Calculated properties

Formula, Space group, Case, Functional, Remark, Result, experiment
Cu7Ag2NiPt2, Pmmm, 16 GPa, PBEsol, "doubtful: the average over energy may be far from the value at the Fermi level itself, and can even change the other way", D(E) averaged from about 0.4 eV below to about 0.4 eV above E_F 0.439 states/eV per atom, -
Zr2LaKO6, Amm2, -, r2SCAN, -, unit cell dimension a 8.337 Å; lattice constant b 5.821 Å; c 5.858 Å; density ρ 5.333 g cm⁻³; mean distance to the closest neighbouring atom 2.194 Å, -
InLiO, P4/mmm, "+1.6% biaxial strain in the (110) plane, other dimensions held", LDA, -, softest optical mode frequency at q = 0 (negative if unstable) 90.76 cm⁻¹, -
Pd4Se, P-421c, under uniaxial strain of +1% in the [001] direction, PBEsol, -, V/N 15 Å^3/atom, -
GePb7, P-43m, -, PBE, -, formation energy 0.3 eV per atom, -
Ru5Mn9Eu2, I-42m, -, PBE+U, -, unit cell dimension a 6.192 Å; c 13.48 Å, -
manganese ditelluride (MnTe2), Pa-3, -, SevenNet-0 (machine-learned potential), -, V/N 26 Å^3/atom, -
ordered Hf0.25Ti0.75O2, P-42m, constrained to the HfZr3O8 lattice, HSE06, -, computed minimum direct band gap 3.566 eV, -
zinc-blende Si0.5Ge0.5, -, -, PBEsol, -, V/N 21 Å^3/atom, -
NbTaTiN3, C2/c, -, PBE, -, D(E) averaged from about 0.4 eV below to about 0.4 eV above E_F 0.407 states/eV per atom; relative energy vs. Imm2 ordering -6.861 meV/atom, -
kochkarite (Bi4PbTe7), -, under uniaxial strain of +0.8% in the [11-20] direction, revPBE+D3, -, computed minimum direct band gap 0.336 eV, unstrained Bi4PbTe7 (P-3m1): band gap = 0.2 eV
ordered Hf0.25Zr0.75O2, Pm, -, LDA, doubtful: it includes the strain energy of another functional's geometry, formation energy -3.9 eV per atom, -
SnGe2SiO8, Cmm2, -1% biaxial strain in the (001) plane, rigid-ion Morse (force field), -, E_strain 3.094 meV/atom; mean biaxial stress (tension positive) -5.191 GPa, -
α-BiLi, -, 2 GPa, PBEsol, -, computed bandgap 0.0 eV, "BiLi (α, L1_0, P4/mmm) at ambient pressure: band gap = 0 eV (a metal, no gap)"
VCrH, Cm, +4.5% biaxial strain in the (001) plane, PET-MAD-S 1.6 (machine-learned potential), -, V/N 9 Å^3/atom, -
Zr2SnGeO8, Cmm2, -, PBEsol, -, density ρ 5.901 g cm⁻³; mean distance to the closest neighbouring atom 1.984 Å; unit cell dimension a 6.670 Å; lattice constant b 6.691 Å, -
ordered Sc0.25Ga0.5Al0.25N, P-42m, 4 GPa, PBEsol, -, softest optical mode frequency at q = 0 (negative if unstable) 181.3 cm⁻¹; average ε_∞ 5.951, -
NiPd, R-3m, "(0001)-plane biaxial strain: +2%, cell clamped out of plane", LDA, -, D(E) averaged from about 0.2 eV below to about 0.2 eV above E_F 1.665 states/eV per atom; average v_F 2.818 10⁵ m/s; degree of spin polarisation around E_F -73.09 %; highest spin magnetic moment among all atomic sites 0.772 μB; E_strain 14.80 meV/atom; mean biaxial stress (tension positive) 9.287 GPa, -
SnTiPb2O6, Pmm2, shear strain of +3.6% between the [010] and [001] directions, r2SCAN, doubtful, hole effective mass m_h* harmonically averaged over directions 0.672 mₑ, -
ordered Sn0.5Si0.5O2, C2, "+1.6% strain along the [010] axis, no transverse cell relaxation", PBEsol, -, electron effective mass m* 0.64 mₑ, -
ZrGe3Si2N8, C2, -, PET-MAD-S 1.6 (machine-learned potential), -, K_0 189 GPa, -
Cu2Ag3Cl5, C2/m, -, PBEsol, -, minimum first-shell distance around Cl 2.281 Å; first-shell Cl bond distance (max.) 2.686 Å, -
ordered Cd0.5Zn0.5Te, I-42d, -, PBE, -, computed minimum direct band gap 0.777 eV, -
GaCu2ScO4, P-3m1, 6 GPa, PBEsol, -, V/N 11 Å^3/atom, -
InKP2S7, C2, -, LDA, doubtful, hole effective mass m_h* harmonically averaged over directions 1.163 mₑ, -
MgZn2S3, P3m1, +3% biaxial strain in the (0001) plane, LDA, without LO-TO splitting, highest optical phonon frequency at Γ 374 cm⁻¹, -
Sc2AlN3, P-3m1, -, PBE, -, computed minimum direct band gap 1.848 eV, -
CdPb5Te6, C2/m, under uniaxial strain of +1% in the [100] direction, PBEsol, -, computed minimum direct band gap 0.918 eV, -
Co3Cd2O5, I-4m2, -, PBEsol, doubtful, degree of spin polarisation around E_F -50.06 %, -
HgZnSeTe, R3m, -1% biaxial strain in the (10-10) plane, Stillinger-Weber (force field), -, E_strain 1.514 meV/atom; mean biaxial stress (tension positive) -0.874 GPa, -
NbOBrI, -, "free-standing 2D crystal, +1.5% in-plane biaxial strain", PBEsol, -, mean distance to the closest neighbouring atom 2.273 Å; distance between the outermost atomic planes 4.148 Å; minimum first-shell distance around I 2.870 Å; first-shell I bond distance (max.) 2.870 Å, -
WPF, P-6m2, -, SCAN, -, D(E) averaged from about 0.2 eV below to about 0.2 eV above E_F 0.852 states/eV per atom, -